Computed values

Task: estimate the r2SCAN+U result for the thallium nickel protactinium oxide Tl₃Ni₂PaO₆ (C2/m).
Answer: electron effective mass m* 0.46 m₀

Q: What does r2SCAN+rVV10 give for C₁₅H₁₅IN₂O₄ (Cc)?
A: The per-atom electron population of the occupied N(2p) states is 3.3, the VBM-referenced center of mass of the occupied N 2p partial DOS is -5.58 eV, the per-atom electron population of the occupied I(5p) states is 4.9 and the VBM-referenced center of mass of the occupied I 5p partial DOS is -1.72 eV.

Q: What does r²SCAN give for intermetallic Ga₄Sn (I4/mmm)?
A: The hyperbolic window width is 0.00 eV and the mean interband ε″ (800–2500 nm) is 96.

Q: What does r²SCAN give for Ni2IrZn (Pmm2)?
A: The elastic modulus c44 is 31.4 GPa, the elastic modulus c55 is 109 GPa and the elastic modulus c66 is 92.0 GPa.

Q: What does r²SCAN give for the magnesium manganese boride MgMnB₄ (Cmmm)?
A: The largest spin magnetic moment in an atom-centered sphere is 1.71 μ_B.

Q: What does r²SCAN give for the barium gallium germanide Ba₂Ga₃Ge (Fmmm)?
A: The colour parameter L* is 70, the CIELAB a* is 7, the CIELAB b* is 1 and the CIELAB chroma is 7.

Task: estimate the r2SCAN shifted to the HSE06 gap result for Cm₂S₃ (Pnma).
Answer: static index of refraction (electronic only) 2.80, ε∞ 7.84, real refractive index (589 nm) 3.07, birefringence in the long-wavelength limit 0.025, Δn(589 nm) 0.103 and energy at which direct absorption first reaches 1 per micrometre 1.63 eV

Q: What does r2SCAN+rVV10 give for indium(III) selenide (R3̄)?
A: The minimum In–Se interatomic distance is 2.72 Å.